Calculated properties

Compound & Case & Functional & Remark & Zn 1s binding energy shift without final-state effects, relative to the Zn average in the defect-free film [eV] & Initial-state zinc 1s core-electron binding energy minus that of the same atom without the defect [eV] \\
\hline
amorphous gallium-zinc oxide (1:2 Ga:Zn) & Zn atom (bonded to 4 O; 2.84 Å from the defect) at an O vacancy (charge 0; the missing O was bonded to 1 Ga and 3 Zn; nearest metals Zn at 1.4 Å, Ga at 1.7 Å, Zn at 2.5 Å, Zn at 2.7 Å and Zn at 2.8 Å) & DFT (r2SCAN) & not checked against measurements; a learned potential made the glass; with the core hole its sign may differ & -0.14 & -0.25 \\